Compound	Case	Functional	Remark	Result
reaction Ru(chd)(CO)* → Ru(CO)* + chd* on Ru(10-15)	chd: 1,3-cyclohexadiene	optB88-vdW//rev-vdW-DF2	the same calculation in rev-vdW-DF2 missed its lab check	activation barrier from the adsorbed reactant 0.64 eV
the reaction SiBr2N(CH3)2* → SiBrN(CH3)2* + Br* on Si-terminated tetragonal WSi2(112)	-	rev-vdW-DF2	this method missed its lab check	activation barrier from the adsorbed reactant 0.11 eV
reaction Mo((CH3)3CN)2(N(CH3)2)2* → Mo((CH3)3CN)2(N(CH3)2)* + N(CH3)2* on Mo(110) precovered with 3.4 N(CH3)2 per nm²	cell cross-section 1.75 nm^2	r2SCAN+rVV10//rev-vdW-DF2	the same calculation in rev-vdW-DF2 missed its lab check on clean surfaces' barriers	activation barrier from the adsorbed reactant 0.28 eV; energy of the transition state relative to the gas-phase reactant -0.41 eV
SiFI2(ads) → SiI2(ads) + F(ads) on hexagonal MoSi2(10-11) (Si termination)	-	rev-vdW-DF2	this method missed its lab check; an adsorbate has partly split	activation barrier from the adsorbed reactant 0.68 eV
MoNBr3* dissociation to MoBr3* and N* on β-Mo2N(001) (Mo/N termination)	-	rev-vdW-DF2	this method missed its lab check; the barrier may be far too high, as the path may not begin at the reactant's lowest pose; a reactant or product has no intact minimum	activation barrier from the adsorbed reactant 1.50 eV
scission of CH2CC* into CHCC* and H* on the (011) face of IrSi terminated by Si (axes b < a < c)	-	optB88-vdW//rev-vdW-DF2	the same calculation in rev-vdW-DF2 missed its lab check	activation barrier from the adsorbed reactant 1.25 eV
reaction Al(C2H5)3* → Al(C2H5)2* + C2H5* on Al-terminated RuAl(100) precovered with 4.7 C2H5 per nm²	cell cross-section 1.07 nm^2	RPBE//rev-vdW-DF2	the barrier may be too high, as the path starts above the reactants' lowest state; the layer rearranges into a higher form than its reference, and a lower one may exist; the reactant is unbound in this method, so this means little	activation barrier from the adsorbed reactant 2.97 eV
elementary step CCCC_ad → 2 C2_ad on Si-terminated CoSi2(111)	-	r2SCAN+rVV10//rev-vdW-DF2	the same calculation in rev-vdW-DF2 missed its lab check; the surface itself rearranges	activation barrier from the adsorbed reactant 0.83 eV
reaction AlH2(iPr-amd)* → AlH2* + iPr-amd* on Al-terminated θ-CuAl2(001)	iPr-amd: N,N'-diisopropylacetamidinate	optB88-vdW//rev-vdW-DF2	the same calculation in rev-vdW-DF2 missed its lab check; the barrier may be too low, as DFT didn't follow the whole path; DFT didn't follow the whole path	activation barrier from the adsorbed reactant 0.80 eV; energy of the transition state relative to the gas-phase reactant -1.10 eV
C2H2* → CHC* + H* on Rh(111)	-	optB88-vdW//rev-vdW-DF2	the same calculation in rev-vdW-DF2 missed its lab check	activation barrier from the adsorbed reactant 1.09 eV; energy of the transition state relative to the gas-phase reactant -1.62 eV
the reaction NHNH* → 2 NH* on N/Ti-terminated TiN(100)	-	optB88-vdW//rev-vdW-DF2	the same calculation in rev-vdW-DF2 missed its lab check	activation barrier from the adsorbed reactant 1.48 eV; energy of the transition state relative to the gas-phase reactant -0.64 eV
on Ir(111), the step Ir(cyclo-CCHCHCHCH)(C2H4)2(a) → Ir(C2H4)2(a) + cyclo-CCHCHCHCH(a)	-	rev-vdW-DF2	this method missed its lab check; the saddle has no imaginary mode on a rigid slab; the saddle is mainly another motion than the bond's breaking	activation barrier from the adsorbed reactant 0.83 eV
the reaction BHOC(CH3)(CHC(CH3)(O))* → acac* + BH* on Cu(111)	acac: acetylacetonate	RPBE//rev-vdW-DF2	-	activation barrier from the adsorbed reactant 1.01 eV
CH2C(CH2)NC* fragmentation step giving CH2CCH2* + CN* on a NiSi(111) slab with an Ni/Si mixed termination	-	RPBE//rev-vdW-DF2	-	activation barrier from the adsorbed reactant 0.65 eV
conversion of adsorbed cyclopentadiene to surface-bound cyclopentadienyl and atomic hydrogen on the Al/Ni-terminated (110) face of NiAl	-	r2SCAN+rVV10//rev-vdW-DF2	the same calculation in rev-vdW-DF2 missed its lab check	activation barrier from the adsorbed reactant 0.86 eV; energy of the transition state relative to the gas-phase reactant -0.08 eV
the reaction Ta(CH3O)* → Ta* + CH3O* on Al-terminated Al3Ta(110)	-	rev-vdW-DF2	this method missed its lab check	activation barrier from the adsorbed reactant 1.00 eV